monoclinic AlCrCu2O4 (space group C2/m, #12) by mBEEF (remark: doubtful: it includes the strain energy of another functional's geometry) -> enthalpy of formation -2.02 eV/atom
ZrTi3Co4Si4 (space group I4mm) by DFT-r2SCAN -> volume 13.6 Å³ per atom
tetragonal MoNb4 (space group I4/m, #87), (001) plane strained biaxially by +0.5% by PET-OMAD-S (machine-learned potential) -> volume 17.1 Å³ per atom
MgGa2S3Te (space group P1) by DFT (LDA) (remark: doubtful) -> directionally averaged hole effective mass (harmonic mean) 0.412 mₑ
hexagonal Ni5Pt (space group P-6m2, #187), (0001) in-plane biaxial strain of +1.5%, no out-of-plane cell relaxation by DFT-r2SCAN (remark: doubtful: the run may have ended in a false, metastable or unconverged electronic or spin state; without LO-TO splitting) -> highest Γ-point phonon frequency 253 cm⁻¹
trigonal Cu8Ru3Ni (space group P-3m1, #164) by DFT-r2SCAN -> ρ_calc 10.02 g/cc, mean nearest-neighbour distance 2.536 Å, unit-cell parameter a 5.126 Å, lattice parameter c 6.337 Å, avg. NN distance at the Ru site (12 neighbors) 2.588 Å
MgAu2SnSSe3 (space group Cm) by r2SCAN+SOC -> volume 25.9 Å³ per atom
orthorhombic PbSnCo (space group Ima2, #46) by DFT-HSE06 (remark: doubtful: the cell and its end members may not have kept one structure) -> mixing energy relative to CoSn2 and CoPb2 in the I4/mcm structure 30.04 meV atom⁻¹